Calculated properties

## M-fergusonite terbium niobate
r²SCAN results
E$_{form}$: -3.48 eV per atom